Simulation summary

Formula, Case, Functional, Remark, "lg(r_net / s⁻¹) per site, competing pathways excluded, T = 150 °C", "lg(r_net / s⁻¹) per site, competing pathways excluded, T = 250 °C", "lg(r_net / s⁻¹) per site, competing pathways excluded, T = 350 °C", "lg(r_net / s⁻¹) per site, competing pathways excluded, T = 450 °C"
a-SiO2 with a surface OH coverage of 4.1 per nm², "reaction C4H12NOSi* + H* → C4H13NOSi at a full inhibitor layer of bis(dimethylamino)dimethylsilane (bound by SiMe2(NMe2)2 + H* → SiC4H12N* + C2H7N; 2.1 per nm²), 1.45 nm² cell", transition-state theory on HSE06-D3(BJ)//r²SCAN+rVV10, r2SCAN+rVV10 missed its lab check on layers' densities and losses; a lower path may exist; one patch of a glass that a learned potential made; the adsorbed product is no minimum; the loss may only thin the layer; the products lie above the transition state; the slab has a lower form, -9.0, -3.8, -0.5, 1.5